compound, functional, shortest interatomic distance across the interface [Å], potential step due to the interface dipole [eV]
Fd-3m TiW(100) [bcc (100)] on I4/mmm Ca4Sb2O(001), r²SCAN+rVV10, 3.01, 1.18
I4/mcm Fe2B(101) on F-43m ZnSe(110), r²SCAN+rVV10, 2.08, -0.345
Ir3Si(101) [I4/mcm] on gadolinium aluminate (110) [Pnma], r²SCAN+rVV10, 1.72, 1.29
platinum(110) [Fm-3m] on boron subarsenide (01-12) [R-3m], r²SCAN+rVV10, 2.06, 0.326
Fd-3m YNi2(110) on Pm-3m Sr3BiN(110), r²SCAN+rVV10, 2.26, 2.73
I41/amd Sn(100) on Cmce BaSiN2(010), r²SCAN+rVV10, 3.61, 2.18
Fm-3m Al(100) on Pnma InSbS3(001), r²SCAN+rVV10, 2.26, -0.830
"silver(111) [Fm-3m] on lanthanum niobate (110) [C2/c], lattice match 3", r²SCAN+rVV10, 2.37, 1.35